We ran DFT (PBE) on I4LiSc (C2, No. 5) and found that its magnetic moment per atom is 0.00 μB per atom.
We ran r2SCAN meta-GGA on orthorhombic barium metatitanate and found that its E_form is -3.41 eV per atom. When BaTiO3 (P4mm) is measured, the formation enthalpy is -1647 kJ/mol (298 K).
We ran spin-polarised G0W0 from r2SCAN (with PBE+U's spin-orbit coupling added) on Cr2SiO4 (Fddd) and found that its CBM spin splitting (G0W0+SOC, r²SCAN starting point) is 0.00 eV, its QP gap Eg (G0W0/r2SCAN, with spin-orbit interaction) is 3.99 eV and its position of the lowest empty d state relative to the CBM from r²SCAN-based G₀W₀ with spin-orbit coupling is 0.00 eV.
When AlGeHSr (P3m1, No. 156) is calculated with AFQMC on cohesion (against r2SCAN), the AFQMC correction to the cohesive energy is -0.03 eV per atom.
We ran r2SCAN meta-GGA on MnCo2B (I-4) and found that its volume per atom is 9.8 Å³ per atom.
We ran r2SCAN meta-GGA on B4HNiTa4 (Immm, No. 71) and found that its ρ is 13.43 g cm⁻³, its signed distance to the hull of all other phases (positive above) is 34 meV atom⁻¹, its E_coh per atom is 7.05 eV per atom and its density of states at the Fermi level is 0.21 per eV per atom.
We ran r2SCAN+U on AlLi2NiO4 (P-1, No. 2) and found that its magnetic moment per atom is 0.00 μB per atom.
We ran r2SCAN meta-GGA on Dy2CdS4 (Fd-3m) and found that its volume per atom is 25.3 Å³ per atom.
We ran r2SCAN meta-GGA on Ca2MgP2 (Pmmn, No. 59) and found that its volume per atom is 23.3 Å³ per atom.
We ran r2SCAN meta-GGA on Ta2Co4RhIr (P4/mmm) and found that its self-consistent r2SCAN anisotropy field is 29.6 T, its magnetic hardness parameter κ (self-consistent r2SCAN) is 6.19, its upper bound on (BH)_max from self-consistent r2SCAN is 30 kJ/m³ and its magnetization μ_0M (r2SCAN) is 0.39 T.
When CdS2Zn (Pna2_1, No. 33) is calculated with r2SCAN meta-GGA, the energy release (−ΔE) on reactive uptake of O2 is 3.80 eV per molecule and the O2 mass uptake (step 1) is 26.5 %.
When F2LiO2Os (Pnc2, No. 30) is calculated with r2SCAN meta-GGA, the current spin polarization along the optimal direction is 0.0 %, the largest altermagnetic band splitting is 0.00 eV, the average altermagnetic (AM) splitting of opposite-spin bands is 0.000 eV and the energy by which the lowest altermagnetic ordering is favored over its best non-AM competitor is -0.2 meV per magnetic atom.